[r²SCAN] Ag4Li2InGa [Cmmm], with the lattice vectors of Ag4Zn2InGa: lowest optical phonon at the zone centre (negative if imaginary) = 49.72 cm⁻¹